Simulation summary

MnZn2P2 (P-3m1, no. 164), interstitial H (H_i) by r2SCAN (remark: may include the filling of a band) → binding energy of one added H atom -1.16 eV
ScNiGa2 (Cmcm), interstitial H by r2SCAN (remark: in a cell of 16 atoms) → binding energy of one added H atom -0.01 eV, volume that one added H atom takes up 2.3 Å³
Ta3B2 (P4/mbm, no. 127), interstitial H (H_i) by r2SCAN → binding energy of one added H atom -0.13 eV, volume that one added H atom takes up 2.5 Å³, change of the cell's net moment with one H atom added 0.00 μB
Ca3Mo2Si3O12 (Ia-3d, no. 230), interstitial H (H_i) by r2SCAN+U → binding energy of one added H atom -1.63 eV, volume that one added H atom takes up 2.2 Å³, change of the cell's net moment with one H atom added 1 μB
K11Zr24N36 (P-31m), interstitial H by r2SCAN → binding energy of one added H atom 1.62 eV, volume that one added H atom takes up 0.1 Å³, change of the cell's net moment with one H atom added 0.00 μB
Ni2GaSi3 (P-4m2), interstitial H by r2SCAN (remark: in a cell of 12 atoms) → binding energy of one added H atom -1.40 eV, volume that one added H atom takes up 4.5 Å³
Ni2P (P-62m), interstitial H by r2SCAN → binding energy of one added H atom -1.30 eV, volume that one added H atom takes up 4.8 Å³, change of the cell's net moment with one H atom added 0.00 μB
YB6 (Pm-3m, no. 221), interstitial H (H_i) by r2SCAN → binding energy of one added H atom -1.43 eV, volume that one added H atom takes up 5.0 Å³, change of the cell's net moment with one H atom added 0.00 μB
Mn3Fe2Ge2Si (Ibam, no. 72), interstitial H (H_i) by r2SCAN → binding energy of one added H atom -0.20 eV, volume that one added H atom takes up 2.2 Å³, change of the cell's net moment with one H atom added -0.49 μB, net moment lost on adding one H atom 0.49 μB
Ta6MoN7 (P-6), interstitial H by r2SCAN → binding energy of one added H atom -1.36 eV, volume that one added H atom takes up 2.8 Å³, change of the cell's net moment with one H atom added 0.00 μB
HfFeCo (Imma, no. 74), interstitial H (H_i) by r2SCAN → binding energy of one added H atom -0.09 eV, volume that one added H atom takes up 2.9 Å³, change of the cell's net moment with one H atom added 0.00 μB, net moment lost on adding one H atom 0.00 μB
Ni2GeSi (Pmn21), interstitial H by LDA → binding energy of one added H atom -0.64 eV, volume that one added H atom takes up 3.1 Å³, change of the cell's net moment with one H atom added 0.00 μB
Ir2HfIn (I4/mmm), interstitial H by r2SCAN → binding energy of one added H atom -0.48 eV, volume that one added H atom takes up 2.6 Å³, change of the cell's net moment with one H atom added 0.00 μB
NbGeSb (P4/nmm, no. 129), interstitial H (H_i) by revTPSS (remark: in a cell of 12 atoms) → binding energy of one added H atom -1.22 eV, volume that one added H atom takes up 4.5 Å³
Ba3Ti14N21 (P3, no. 143), interstitial H (H_i) by r2SCAN → binding energy of one added H atom 1.60 eV, volume that one added H atom takes up 0.0 Å³, change of the cell's net moment with one H atom added 0.00 μB
BeMoN2 (P63mc), interstitial H by r2SCAN (remark: may include the filling of a band) → binding energy of one added H atom -2.31 eV
Hf3TaMo4C8 (P63/mmc), interstitial H by r2SCAN → binding energy of one added H atom -1.33 eV, volume that one added H atom takes up 2.5 Å³
Sc16Pt7Ge8 (P1, no. 1), interstitial H (H_i) by r2SCAN → binding energy of one added H atom 1.06 eV, volume that one added H atom takes up -0.1 Å³, change of the cell's net moment with one H atom added -0.99 μB
CaYNi4 (F-43m), interstitial H by r2SCAN → binding energy of one added H atom 0.40 eV, volume that one added H atom takes up 5.0 Å³
r-BN (R3m, no. 160), interstitial H (H_i) by r2SCAN → binding energy of one added H atom -2.47 eV, volume that one added H atom takes up 13.6 Å³, change of the cell's net moment with one H atom added 1 μB
Mo3Sb4Te3 (Im-3m), interstitial H by r2SCAN+rVV10 → binding energy of one added H atom -0.97 eV, volume that one added H atom takes up 7.1 Å³, change of the cell's net moment with one H atom added -0.92 μB
Ti2WB5 (Cmcm, no. 63), interstitial H (H_i) by r2SCAN → binding energy of one added H atom -1.53 eV, volume that one added H atom takes up 1.8 Å³, change of the cell's net moment with one H atom added 0.00 μB
Sc10RuRhPd6CuHg (P4mm), interstitial H by r2SCAN → binding energy of one added H atom 0.40 eV, volume that one added H atom takes up 1.3 Å³, change of the cell's net moment with one H atom added 0.00 μB
ZnGaSbTe (Pmn2_1, no. 31), interstitial H (H_i) by r2SCAN+rVV10 → binding energy of one added H atom -1.84 eV, volume that one added H atom takes up 22.1 Å³, change of the cell's net moment with one H atom added 0.00 μB
TiAl7 (Fm-3m, no. 225), interstitial H (H_i) by r2SCAN → binding energy of one added H atom -0.68 eV, volume that one added H atom takes up 4.1 Å³, change of the cell's net moment with one H atom added 0.00 μB
La2PdGa (Imma, no. 74), interstitial H (H_i) by r2SCAN → binding energy of one added H atom 0.82 eV, volume that one added H atom takes up 1.9 Å³, change of the cell's net moment with one H atom added 0.00 μB
Li15Hf8N16 (P3m1, no. 156), interstitial H (H_i) by r2SCAN → binding energy of one added H atom 1.24 eV, volume that one added H atom takes up 1.8 Å³, change of the cell's net moment with one H atom added 0.00 μB
LiAlSnSiN4 (I-4, no. 82), interstitial H (H_i) by r2SCAN (remark: may include the filling of a band) → binding energy of one added H atom -2.03 eV
CaPd6Bi (P-6m2, no. 187), interstitial H (H_i) by r2SCAN → binding energy of one added H atom 0.79 eV, volume that one added H atom takes up 3.1 Å³, change of the cell's net moment with one H atom added 0.00 μB
Pd2InAl (P4/mmm, no. 123), interstitial H (H_i) by r2SCAN → binding energy of one added H atom -0.80 eV, volume that one added H atom takes up 5.6 Å³, change of the cell's net moment with one H atom added 0.00 μB
CsCl-type NiBe, interstitial H (H_i) by r2SCAN → binding energy of one added H atom -0.87 eV, volume that one added H atom takes up 3.6 Å³, change of the cell's net moment with one H atom added 0.00 μB
W4BeB4 (Amm2, no. 38), interstitial H (H_i) by r2SCAN → binding energy of one added H atom -1.71 eV, volume that one added H atom takes up 2.5 Å³, change of the cell's net moment with one H atom added 0.00 μB